{"formula": "V2In", "sg": "I4/mmm, no. 139", "xc": "MS-PBEl", "density of states N(E) averaged over approximately E_F ± 0.2 eV [states/eV per atom]": 0.678, "average band velocity magnitude at E_F [10⁵ m/s]": 3.595}
{"formula": "LaRu2SiAs", "sg": "I4mm, no. 107", "case": "+0.5% equibiaxial strain in (001)", "xc": "MS-B86bl", "density of states N(E) averaged over approximately E_F ± 0.2 eV [states/eV per atom]": 0.418, "E_strain [meV/atom]": 0.703, "mean biaxial stress (tension positive) [GPa]": 1.499}
{"formula": "Mo2AlC MAX phase", "xc": "HSE", "density of states N(E) averaged over approximately E_F ± 0.2 eV [states/eV per atom]": 0.355}
{"formula": "MgSrCu2", "sg": "P63/mmc, no. 194", "case": "fixed MgLaCu2 cell", "xc": "MS-B86bl", "density of states N(E) averaged over approximately E_F ± 0.2 eV [states/eV per atom]": 0.455}
{"formula": "L12 ZrAl3", "sg": "Pm-3m, no. 221", "case": "fixed ZrPt3 cell", "xc": "revTPSS", "density of states N(E) averaged over approximately E_F ± 0.2 eV [states/eV per atom]": 0.435, "average band velocity magnitude at E_F [10⁵ m/s]": 7.361}
{"formula": "WAu5", "sg": "Cmmm, no. 65", "case": "fixed WIr5 cell", "xc": "r2SCAN+SOC", "density of states N(E) averaged over approximately E_F ± 0.2 eV [states/eV per atom]": 0.838}
{"formula": "WFe4", "sg": "I4/mmm, no. 139", "xc": "r2SCAN+SOC", "density of states N(E) averaged over approximately E_F ± 0.2 eV [states/eV per atom]": 0.636, "maximum site-projected spin moment [Bohr magnetons]": 2.725, "largest magnitude of the atomic orbital moment μ_L [Bohr magnetons]": 0.066}
{"formula": "orthorhombic WB", "xc": "HISS", "density of states N(E) averaged over approximately E_F ± 0.2 eV [states/eV per atom]": 0.301, "average band velocity magnitude at E_F [10⁵ m/s]": 8.065}
{"formula": "L12 Ni3Sn", "sg": "Pm-3m", "case": "+1.5% biaxial strain in the (001) plane", "xc": "OFR2", "density of states N(E) averaged over approximately E_F ± 0.2 eV [states/eV per atom]": 0.673, "average band velocity magnitude at E_F [10⁵ m/s]": 1.495, "E_strain [meV/atom]": 4.106, "mean biaxial stress (tension positive) [GPa]": 3.752}
{"formula": "CrZrCN", "sg": "R3m", "xc": "HSE", "remark": "not the ground state", "density of states N(E) averaged over approximately E_F ± 0.2 eV [states/eV per atom]": 0.108, "spin polarisation in the vicinity of the Fermi level [%]": 50.88, "Hill-averaged shear modulus G_H [GPa]": 181.0, "Young's modulus E in the Hill approximation [GPa]": 430.1, "elastic stiffness coefficient c11 [GPa]": 505.9, "elastic stiffness coefficient c12 [GPa]": 120.7}
{"formula": "CaCu2GaAl", "sg": "I-4m2, no. 119", "xc": "GGA-PBEsol", "density of states N(E) averaged over approximately E_F ± 0.2 eV [states/eV per atom]": 0.468, "Hill-averaged shear modulus G_H [GPa]": 33.65, "Young's modulus E in the Hill approximation [GPa]": 88.52, "elastic stiffness coefficient c11 [GPa]": 117.4, "elastic stiffness coefficient c12 [GPa]": 50.79, "elastic stiffness coefficient c13 [GPa]": 67.06}
{"formula": "LaV2CoIr", "sg": "Cmcm, no. 63", "case": "fixed LaTi2CoIr cell", "xc": "r²SCAN", "density of states N(E) averaged over approximately E_F ± 0.2 eV [states/eV per atom]": 0.799}
{"formula": "Au2Ni4In2BC", "sg": "I4/mmm, no. 139", "xc": "GGA-PBEsol", "density of states N(E) averaged over approximately E_F ± 0.2 eV [states/eV per atom]": 0.402}
{"formula": "MgCaRh2Ge2", "sg": "P4mm, no. 99", "xc": "vdW-DF2", "density of states N(E) averaged over approximately E_F ± 0.2 eV [states/eV per atom]": 0.496}
{"formula": "AlZr3", "sg": "P-6m2, no. 187", "case": "fixed MgZr3 cell", "xc": "WC", "density of states N(E) averaged over approximately E_F ± 0.2 eV [states/eV per atom]": 1.342, "average band velocity magnitude at E_F [10⁵ m/s]": 2.409}
{"formula": "Ti2ZrNi", "sg": "P4/mmm, no. 123", "xc": "GGA-PBEsol", "density of states N(E) averaged over approximately E_F ± 0.2 eV [states/eV per atom]": 0.916, "average band velocity magnitude at E_F [10⁵ m/s]": 2.876, "Hill-averaged shear modulus G_H [GPa]": 56.35, "Young's modulus E in the Hill approximation [GPa]": 147.7, "elastic stiffness coefficient c11 [GPa]": 216.6, "elastic stiffness coefficient c12 [GPa]": 84.69}
{"formula": "NbRu2", "sg": "P63/mmc, no. 194", "xc": "rSCAN", "density of states N(E) averaged over approximately E_F ± 0.2 eV [states/eV per atom]": 1.012}
{"formula": "Pd5In", "sg": "P-62m", "xc": "r2SCAN+rVV10", "density of states N(E) averaged over approximately E_F ± 0.2 eV [states/eV per atom]": 0.686}
{"formula": "TiNi5Sb", "sg": "P4/mmm, no. 123", "xc": "LAK", "density of states N(E) averaged over approximately E_F ± 0.2 eV [states/eV per atom]": 0.581}
{"formula": "OsTlOCl4", "sg": "C2/m, no. 12", "xc": "LDA", "density of states N(E) averaged over approximately E_F ± 0.2 eV [states/eV per atom]": 0.468}
{"formula": "NiGe", "sg": "Pmmn, no. 59", "xc": "WC", "density of states N(E) averaged over approximately E_F ± 0.2 eV [states/eV per atom]": 0.337, "average band velocity magnitude at E_F [10⁵ m/s]": 4.841}
{"formula": "Li2AgSn", "sg": "Fm-3m, no. 225", "xc": "rev-vdW-DF2", "density of states N(E) averaged over approximately E_F ± 0.2 eV [states/eV per atom]": 0.298, "average band velocity magnitude at E_F [10⁵ m/s]": 10.54}
{"formula": "TaGa", "sg": "Cmmm, no. 65", "xc": "GGA-PBEsol", "remark": "doubtful", "density of states N(E) averaged over approximately E_F ± 0.2 eV [states/eV per atom]": 0.371}
{"formula": "MgScSn2", "sg": "P4/mmm, no. 123", "xc": "HSE", "density of states N(E) averaged over approximately E_F ± 0.2 eV [states/eV per atom]": 0.458}